DFT results

Task: estimate the DFT (r2SCAN) result for ZrTiVMn3 (P63mc).
Answer: shear modulus 66 GPa and Young's modulus 149 GPa

Q: What does r2SCAN+rVV10 give for ScAsTe (Pnma)?
A: The shear modulus is 50 GPa and the Young's modulus is 124 GPa.

In experiments on AlPO4 (berlinite, P3121), the shear modulus is 33 GPa (298 K, isotropic average, constant electric field).
Q: What does r2SCAN+rVV10 give for monoclinic aluminum phosphate (C2)?
A: The shear modulus is 14 GPa and the Young's modulus is 29 GPa.

Q: What does DFT (r2SCAN) give for triclinic Be3ZnP2N6 (P1)?
A: The shear modulus is 161 GPa and the Young's modulus is 389 GPa.

Q: What does DFT (r2SCAN) give for triclinic Ag3HSe2O8 (P1)?
A: The shear modulus is 8 GPa and the Young's modulus is 22 GPa.

Task: estimate the DFT (r2SCAN) result for orthorhombic PtYGe (Imm2).
Answer: shear modulus 49 GPa and Young's modulus 129 GPa

Q: What does DFT (r2SCAN) give for NiPdSi (P4/nmm)?
A: The shear modulus is 54 GPa and the Young's modulus is 146 GPa.

Q: What does DFT (r2SCAN) give for monoclinic Ga4Pd7Co (Pm)?
A: The shear modulus is 52 GPa and the Young's modulus is 140 GPa.

Task: estimate the r2SCAN+U result for CuCrO2 (R-3m).
Answer: shear modulus 57 GPa and Young's modulus 155 GPa

Task: estimate the r2SCAN+U result for trigonal Mn3Na2O4 (P-3m1).
Answer: shear modulus 33 GPa and Young's modulus 84 GPa

Q: What does r2SCAN+rVV10 give for ilmenite-type calcium metaplumbate?
A: The shear modulus is 48 GPa and the Young's modulus is 128 GPa.

Q: What does DFT (r2SCAN) give for hexagonal NiY7B13 (P-6)?
A: The shear modulus is 113 GPa and the Young's modulus is 272 GPa.